{"compound": "IGZO", "space_group": "P2/m", "system": "Ir-for-Ga substitution (Ir_Ga), Ga and Zn ordered in rows, charge 0, spin 1, about Cs symmetry, nucleus: In with 6 O at 2.16 to 2.25 Å, 3.72 Å from the atom with the most spin", "method": "DD-PBE0 on HSE06 geometries", "quadrupolar coupling constant CQ of ¹¹⁵In [MHz]": 207, "net spin within the atom's Voronoi cell [electrons]": 0.000}
{"compound": "bixbyite indium(III) oxide", "space_group": "Ia-3", "system": "pair made of a Si-for-In substitution and a Mo-for-In substitution (Si_In–Mo_In), charge +2, spin 1, on the In site with 6 O at a mean 2.19 Å and the In site with 6 O at a mean 2.19 Å, about C1 symmetry, nucleus: In with 6 O at 2.11 to 2.35 Å, 3.42 Å from the atom with the most spin", "method": "PBEsol on HSE06 geometries", "quadrupolar coupling constant CQ of ¹¹⁵In [MHz]": 214, "net spin within the atom's Voronoi cell [electrons]": 0.012}
{"compound": "wurtzite gallium(III) nitride", "space_group": "P63mc", "system": "pair made of a Zn-for-Ga substitution and an In-for-Ga substitution (Zn_Ga–In_Ga), charge 0, spin 1/2, about Cs symmetry, nucleus: In with 4 N at 2.10 to 2.12 Å, part of the defect, 5.0 Å from the atom with the most spin", "method": "r2SCAN on HSE06 geometries", "quadrupolar coupling constant CQ of ¹¹⁵In [MHz]": 40.1, "net spin within the atom's Voronoi cell [electrons]": 0.003}